Calculated properties

HSE06 run on zincblende zinc monosulfide, complex formed by a substitutional Cl impurity at the S site and a S vacancy defect, ground-state structure at each charge state q (remark: the pair may not be bound; not checked against measurements) finished: relaxation volume of the defect with charge +3, electron chemical potential at the VBM = 34.4 Å3, defect relaxation volume in charge state +3 at E_F = E_CBM = 64.7 Å3, (dE_f/dε_∥)_min over orientations, (001) biaxial strain, tension positive, q = +3, E_F = E_VBM = -133 meV/%, max. slope of formation energy vs. (001) biaxial tensile strain across orientational variants of the defect, q = +3, E_F = VBM = -132 meV/%, minimum ∂E_form/∂ε over orientations, uniaxial tension along [110] with lateral relaxation, charge state +3, Fermi level at E_v = -70 meV/%, strain coefficient of the formation energy (tension positive) for uniaxial loading along [110] with free lateral relaxation, most positive over orientations, charge +3, Fermi level at E_V = -64 meV/%
r²SCAN on HSE06 geometries run on baddeleyite-type hafnium(IV) oxide, complex formed by a substitutional La impurity at the Hf site and a substitutional Nb impurity at the Hf site, charge +2, spin 1, about C1 symmetry, nucleus: Hf with 7 O at 2.00 to 2.42 Å, 7.44 Å from the atom with the most spin finished: atomic spin population (Voronoi partitioning) = -0.013 electrons
PBEsol ΔSCF on r²SCAN+rVV10 geometries run on bare Cu(111), Si atom (in H3OSi; bonded to 2 H and O, and to 3 Cu of the surface) of reacted SiH3(OH) (split into H3OSi (on Cu) and H (on Cu)), coverage 1.14 per nm² (remark: its lab check passed, but had no case like this; other products may be lower) finished: binding energy of the Si 2p3/2 photoemission line (zero at the Fermi level, calibrated using one measured line) = 100.15 eV
binary-encounter-Bethe (BEB) theory on G0W0 levels//ωB97X-D3(BJ) run on gaseous InMe2(NHtBu), name: (tert-butylamido)dimethylindium (remark: not checked against measurements) finished: total cross section for ionization by electron impact at 70 eV = 26.0 Å², total cross section for ionization by electron impact at 100 eV = 25.2 Å², total cross section for ionization by electron impact at 200 eV = 20.0 Å², total cross section for ionization by electron impact at 500 eV = 11.8 Å², total cross section for ionization by electron impact at 1000 eV = 7.21 Å²
CCSD(T)//ωB97X-D3(BJ) run on gas-phase dissociation Ti(MeCp)H3 → TiH3 + MeCp (remark: not checked against measurements; some of this molecule's thresholds have a large triples correction) finished: energy required to break the bond at T = 0 K = 4.29 eV
r2SCAN run on gallium mononitride, complex formed by a N self-interstitial and a N self-interstitial, charge 0, C1 symmetry, local vibrational mode: the 7th highest of 7 found about its light atoms, mostly of atoms other than the defect's N and N, in a phonon gap (remark: its lab check passed, but had no case like this) finished: vibrational frequency in the harmonic approximation = 368 cm-1, harmonic vibrational wavenumber after double ¹⁴N → ¹⁵N substitution of the defect's two N atoms = 368 cm-1, harmonic frequency with ¹⁵N substituted for ¹⁴N at an N site 1.36 Å from the defect N atom = 363 cm-1
harmonic transition-state theory on optB88-vdW//rev-vdW-DF2 run on the reaction N2O* → NO* + N* on Rh(111) precovered with 9.9 CO per nm², 1.01 nm² cell (remark: the same calculation in rev-vdW-DF2 missed its lab check on clean surfaces' barriers; the barrier may be too high, as the path starts above the reactants' lowest state; the barrier may be too low, as DFT didn't follow the whole path; an earlier saddle may be higher) finished: base-10 logarithm of the forward reaction rate constant in s⁻¹ at 200 °C = 4.5, base-10 logarithm of the forward reaction rate constant in s⁻¹ at 300 °C = 5.9, base-10 logarithm of the forward reaction rate constant in s⁻¹ at 400 °C = 6.8, log10 of the reverse rate constant in s⁻¹ at 300 °C, per site at unit coverages = 0.8, log10 of the unblocked reaction probability per gas-surface encounter at 300 °C (no blocking by the layer) = -5.0
RPBE-D3//r²SCAN+rVV10 run on SiMe2(NMe2)2 adsorbed on α-cristobalite SiO2(101) with 4.9 F per nm², associative (non-dissociative) adsorption at 0.61 nm⁻² (remark: not checked against measurements) finished: adsorption energy, defined as E(adsorbate/surface) − E(surface) − E(free adsorbate) = -0.39 eV
RPBE on r²SCAN geometries run on nickel disilicide [Fm-3m], substitutional Pt impurity at the Si site, element-rich limits at μ_i = μ_i(pure element) or where a vacancy formation energy reaches zero, other compounds neglected (remark: not checked against measurements; may not be converged with the cell's size) finished: defect formation energy of dissolved Pt, Ni-rich chemical potentials, bulk Pt reference = -1.35 eV, defect formation energy of dissolved Pt, Si-rich chemical potentials, bulk Pt reference = -0.88 eV
PBE0-D3(BJ)//ωB97X-D3(BJ) run on gas-phase oxidative addition of CH3CH2I to CoCl2 to form Co(C2H5)Cl2I (remark: the same calculation in ωB97M-V missed its lab check on transition metals' reaction enthalpies; spin-contaminated; a ground state's spin is unsure) finished: ΔH of reaction at 298 K = 70.9 kJ mol⁻¹
B3LYP-D4/C-PCM run on first transition state in the aqueous cleavage of the Si-C bond of Si(CH3)(OH)2-CH3 (a cluster model of a low-k organosilicate) by water, 3 further explicit waters, in pure water, dissociative path; at this point: Si-C breaks and 3 H transfers finished: silicon–carbon separation along the bond to the leaving group = 2.047 angstrom, magnitude of the imaginary vibrational frequency = 1224 cm-1
HSE06 ΔSCF on r²SCAN geometries run on amorphous gallium zinc oxide with an atomic Ga:Zn ratio of 1:1, O atom (neighbours Ga at 1.82 Å (which has 4 O), Zn at 2.01 Å (3 O), Zn at 2.07 Å (4 O), Ga at 2.10 Å (5 O); 2.61 Å from the defect) at an O vacancy with one H 2.2 Å away (charge -1; as H on metal; the missing O was bonded to 1 Ga and 3 Zn; the metals nearest to the vacant site are Zn at 1.5 Å, Zn at 1.9 Å, Zn at 2.1 Å, Ga at 2.3 Å and Ga at 3.4 Å) (remark: not checked against measurements; a learned potential made the glass; the structure isn't a minimum in HSE06; metals trap two of the electrons; without the cell's charged background, about 0.2 eV higher per unit of positive charge) finished: ΔE_B(O 1s) with respect to the pristine-film O average = -0.61 eV
RPBE//rev-vdW-DF2 run on Al(C2H5)2I(ads) → Al(C2H5)I(ads) + C2H5(ads) on Al/Cu-terminated θ CuAl2(101) (remark: the barrier may be far too high, as the path may not begin at the reactant's lowest pose; no saddle was found on the path) finished: peak energy of the proposed reaction pathway with respect to the gaseous reactant = -0.12 eV
r2SCAN run on amorphous multicomponent oxide with In, Ga and Zn cations in a mole ratio of 4:1:1, O atom (bonded to 2 Ga and 1 Zn; to 2 Ga and 2 Zn without the defect; 3.95 Å from the defect) at interstitial H (charge -1; as a hydroxyl; nearest metals Ga at 2.5 Å, Ga at 2.5 Å, In at 2.6 Å, In at 2.7 Å and In at 2.8 Å) (remark: such values missed their lab check; a learned potential made the glass; the structure isn't a minimum in HSE06; metals trap two of the electrons, and in HSE06 such forms are almost never as stable as charge +1; the sign means little, as η is near 1) finished: ¹⁷O NMR quadrupolar coupling parameter C_Q = 4.52 MHz, electric-field-gradient (EFG) asymmetry η = 0.98
PBEsol on HSE06 geometries run on A-lanthanum sesquioxide, complex formed by a substitutional Hf impurity at the La site and an O self-interstitial, charge +2, spin 1/2, about C1 symmetry, nucleus: La with 7 O at 2.32 to 2.73 Å, 2.65 Å from the atom with the most spin (remark: the isotropic part lacks core polarization) finished: isotropic HFCC for lanthanum-139 = -1.77 MHz, lanthanum-139 axial hyperfine parameter b (with A∥ = a + 2b) = 18.5 MHz
r2SCAN run on amorphous InGaZnO4 (cooled at 3 K/ps), O atom (bonded to 2 In, 1 Ga and 1 Zn; to 1 In, 1 Ga and 1 Zn without the defect; 3.15 Å from the defect) at an O vacancy with one H 2.2 Å away (charge -1; as H on metal; the missing O was bonded to 1 In, 1 Ga and 2 Zn; the metals nearest to the vacant site are Ga at 1.7 Å, Zn at 1.8 Å, Zn at 2.3 Å, In at 2.4 Å and Zn at 2.9 Å) (remark: not checked against measurements; a learned potential made the glass; metals trap two of the electrons, and in HSE06 such forms are almost never as stable as charge +1; without the cell's charged background, about 0.2 eV higher per unit of positive charge; with the core hole its sign may differ) finished: initial-state O 1s binding energy relative to the average for oxygen in the defect-free film = 0.43 eV, defect-induced initial-state shift in the O 1s binding energy of the same atom = 0.10 eV
HSE06 run on hafnium zirconate [Pc], complex formed by an O vacancy defect and interstitial H, O site, 2 Hf + 1 Zr neighbours at a mean 2.11 Å, net moment 1 μB at charge +2 and 0 μB at charge +1, metastable form at charge +1 (remark: one charge is never the lowest (negative U); the pair isn't bound at some charges) finished: transition level ε(+1/+2) measured from the VBM = 4.09 eV, transition level ε(+1/+2) measured down from the CBM = 1.53 eV
LAK on r²SCAN geometries run on amorphous Ga2O3, Ga atom (neighbours O at 1.83, 1.85, 1.85 and 1.88 Å; nearest metal Ga at 2.82 Å; 5.21 Å from the defect) at an O vacancy holding one H (charge 0; as H on metal; the missing O was bonded to 3 Ga; nearest metals Ga at 1.8 Å, Ga at 2.3 Å, Ga at 2.8 Å, Ga at 3.1 Å and Ga at 3.6 Å) (remark: not checked against measurements; a learned potential made the glass; the isotropic part lacks core polarization; this form is never the stable one in HSE06) finished: ⁶⁹Ga isotropic HFC constant = 31.2 MHz, smallest-magnitude ⁶⁹Ga A-tensor principal value = 27.7 MHz, ⁶⁹Ga hyperfine principal value (intermediate in magnitude) = 28.0 MHz, principal ⁶⁹Ga HFCC (largest in magnitude) = 37.9 MHz
ωB97M-V//r²SCAN+rVV10 run on bare (110) facet of GaSb, etch step (*Br)(*SbH)GaBr2 → the surface without it + GaBr3(g) (GaBr3 leaving; once the site has reacted with 3 HBr), simulation cell with a 1.58 nm² cross-section parallel to the surface (remark: not checked against measurements; no saddle was found) finished: activation energy barrier = 1.50 eV
r²SCAN+rVV10 run on GaAlSb2 (gallium aluminum antimonide) [P-4m2], substitutional Y impurity at the Ga site, alloy with ordered site occupancies finished: Bader charge of the Y atom in charge state 0 = 1.71 e
r²SCAN+rVV10 run on a Si dangling bond (backed by two O and one Ge) near the interface of SiO2 on Ge(001), 1.1 Å into the amorphous SiO2 from interface 2, total charge 0, reaction: Si• + NH3 → Si-NH2 + H (remark: one path at one site in one model; the bonds that change differ from those named; the released atom ends up bonded, not free; not checked against measurements) finished: ΔE_TS vs. DB⁰ + NH3(g) = -0.18 eV
HSE06//r²SCAN+rVV10 run on initially clean amorphous Al2O3 after adsorption of 0.9 HBr/nm², simulation cell with a 1.11 nm² cross-section parallel to the surface (remark: a rebuilt layer, which a real surface needn't reach; one patch of a glass that a learned potential made) finished: valence band maximum of the slab's upper half relative to vacuum = -7.71 eV, LUMO energy of the top half of the slab with respect to the vacuum level = -2.89 eV
r2SCAN run on amorphous In-Ga-Zn oxide (In:Ga:Zn = 2:3:1), In atom (bonded to 5 O; 3.24 Å from the defect) at an O vacancy holding one H (charge +1; as H on metal; the missing O was bonded to 1 In, 1 Ga and 1 Zn; nearest metals In at 1.7 Å, Zn at 2.1 Å, Ga at 2.4 Å, In at 3.2 Å and In at 3.4 Å) (remark: not checked against measurements; a learned potential made the glass; includes a lasting rearrangement of the glass; without the cell's charged background, about 0.2 eV higher per unit of positive charge; with the core hole its sign may differ) finished: initial-state In 1s binding energy relative to the average for indium in the defect-free film = 0.09 eV, defect-induced initial-state shift in the In 1s binding energy of the same atom = -0.07 eV
r²SCAN-D4/SMD//B3LYP-D4 run on Si(OH)3–CH3 + OH⁻(aq) (Si–C cleavage, low-k SiCOH cluster model), without additional explicit water molecules, etchant 1 mol L⁻¹, associative route (remark: this method missed its lab check; with so few waters the separated reactants lie too high, so the etchant seems too reactive) finished: reactant-complex free energy at 25 °C, referenced to the free reactants = -49.4 kJ mol⁻¹, Gibbs free energy of the first transition state (Si-O bond formation) relative to the separated reactants at 25 °C = 10.8 kJ mol⁻¹, Gibbs energy of the addition intermediate at 25 °C measured from the isolated reactants = -12.7 kJ mol⁻¹, ΔG‡(TS2) with respect to the separated reactants for Si–C scission with H transfer at 25 °C = 62.3 kJ mol⁻¹, G_rel of the product complex (25 °C, reference: infinitely separated reactants) = -133.0 kJ mol⁻¹
r²SCAN+rVV10 run on Pd(111) + 1.3 F/nm² (adsorbed on the bare surface), reaction F(g) → F(surface), simulation cell with a 0.79 nm² cross-section parallel to the surface (remark: this method missed its lab check; its electronic state is in doubt; r2SCAN+rVV10's magnetism here may be an artefact) finished: average reaction energy from zero to this coverage = -3.37 eV
rev-vdW-DF2//r²SCAN+rVV10 run on Ge(110):H (1 H per top Ge), etch step Br2(g) → Br (on a further Ge and a further Ge) + Br (on a further H), with the surface's Ge-Ge and Ge-H parted, which frees HBr (the first reaction of Br2 near the Ge-Ge back bond of (*Ge)(*GeH)2GeH), computational cell spanning 1.36 nm² in the surface plane (remark: not checked against measurements) finished: pre-reaction adsorption energy (negative = favorable) = -0.43 eV, ΔE (separated reactants → product) = -0.58 eV
LAK on r²SCAN geometries run on amorphous multicomponent oxide with In, Ga and Zn cations in a mole ratio of 5:1:6, Ga atom (bonded to 4 O; 2.94 Å from the defect) at interstitial H (charge +1; as a hydroxyl; nearest metals In at 2.6 Å, In at 2.7 Å, In at 2.7 Å, Zn at 2.9 Å and Ga at 2.9 Å) (remark: such values missed their lab check; a learned potential made the glass; includes a lasting rearrangement of the glass) finished: ⁷¹Ga QCC (C_Q) = 25.5 MHz
HSE06 on r²SCAN geometries run on amorphous multicomponent oxide with In, Ga and Zn cations in a mole ratio of 1:1:4, O atom (bonded to 1 Ga and 2 Zn; 2.70 Å from the defect) at interstitial H (charge -1; as H on metal; nearest metals Zn at 1.6 Å, Zn at 1.7 Å, In at 2.9 Å, In at 2.9 Å and Zn at 3.0 Å) (remark: such values missed their lab check; a learned potential made the glass; usually not the lowest form at this charge) finished: ¹⁷O NMR quadrupolar coupling parameter C_Q = 4.45 MHz
r2SCAN run on hafnium(IV) carbide [Fm-3m], (111) surface, one face of a slab cut with steps, 16.1 Å thick, lateral cell 6.56 by 6.56 Å, included angle 60°, C lying 0.40 Å under that face's outermost atom (remark: r2SCAN probably overstates the clean faces' magnetism; may depend on the slab's thickness) finished: q_Bader = -0.66 e, minimum C-C distance = 1.332 angstrom, local magnetic moment = 0.01 Bohr magnetons
rev-vdW-DF2 run on elementary step SiH3Cl* → SiH2Cl* + H* on the F-precovered (15.2 per nm²) Si-terminated RhSi(011) surface of MnP type, axes b < a < c, 1.58 nm² of surface per periodic cell (remark: this method missed its lab check on clean surfaces' barriers; the layer has a lower arrangement that the search missed; the surface itself rearranges; counts from the reactant's rearranged layer; the top may be too high, as its layer is in a higher form than the reactant's; may include a further rebuilding of the surface; the layer is metastable; a lower path, on which other bonds change too, may exist; only an estimate, as no saddle converged; a reactant or product has no intact minimum; it binds differently on the clean surface) finished: coverage-induced shift of the transition-state energy from its clean-surface value, both relative to the gas phase = 2.06 eV
DD-r²SCAN run on rutile tin(IV) oxide, substitutional Hg impurity at the Sn site, ground-state structure at each charge state q (remark: the supercell may bias an open shell's anisotropy; not checked against measurements) finished: slope of the defect formation energy versus biaxial strain in the (001) plane (tensile positive) for charge state 0 = -44 meV/%, strain coefficient of the formation energy for uniaxial stress along [100], tension positive, charge state q = 0 = -9 meV/%
r2SCAN run on O vacancy with added 2 H near the interface of SiO2 on Si(001) (model 3), 1.8 Å deep in a-SiO2, measured from interface 1 (remark: one site in one model; a metastable level in HSE06; the passivant doesn't stay bonded at the defect; the same calculation in HSE06 missed its lab check) finished: energy of the +2/+1 charge transition level above the valence-band maximum of silicon = 0.28 eV